Si2ON2 [Cmc21], nickel interstitial (Ni_i) by DD-RSH-CAM => distance from the Ni atom to its nearest neighbour, O (charge +2) 2.16 Å, distance from the Ni atom to its nearest neighbour, N (charge +1) 2.17 Å, distance from the Ni atom to its nearest neighbour, N (charge -1) 2.03 Å, distance from the Ni atom to its nearest neighbour, N (charge -2) 2.02 Å, distance from the Ni atom to its nearest neighbour, N (charge -3) 2.07 Å
tetragonal PbTiO3 [P4mm], nickel interstitial (Ni_i) by hybrid DFT (HSE06) (remark: this charge state isn't settled) => distance from the Ni atom to its nearest neighbour, O (charge +3) 1.83 Å, distance from the Ni atom to its nearest neighbour, O (charge +2) 1.84 Å, distance from the Ni atom to its nearest neighbour, O (charge +1) 1.98 Å, distance from the Ni atom to its nearest neighbour, O (charge 0) 1.98 Å